ordered SrSi0.5Ge0.5H6 (R-3m, rhombohedral) by GGA-PBEsol (remark: doubtful: the cell and its end members may not have kept one structure) => mixing energy relative to SrGeH6 and SrSiH6 in the R-3m structure 0.955 meV/atom